Calculated properties

- Ti₂Cs₂As₂O [C2/m, monoclinic], double counting: fixed, kelvin: 600: PBEsol+DMFT at 600 K with a fixed double counting magnetic ions' share of the states at the poorer edge of the gap by DMFT, taken as 0 if there is no gap or a wide band sets it 0.0 %
- MnMg₂O₃ [P3̄m1, trigonal], double counting: following, kelvin: 600: PBEsol+DMFT at 600 K magnetic ions' share of the states at the poorer edge of the gap by DMFT, taken as 0 if there is no gap or a wide band sets it 0.0 %
- MnCoLi₂O₄ [P2/c, monoclinic]: PBEsol+DMFT at 600 K magnetic ions' share of the states at the poorer edge of the gap by DMFT, taken as 0 if there is no gap or a wide band sets it 21 %, mean lasting moment of the Mn atoms by DMFT 3.0 μB
- cubic Laves phase Co₂Lu: PBEsol+DMFT at 600 K with a fixed double counting magnetic ions' share of the states at the poorer edge of the gap by DMFT, taken as 0 if there is no gap or a wide band sets it 0.0 %, mean lasting moment of the Co atoms by DMFT 0.4 μB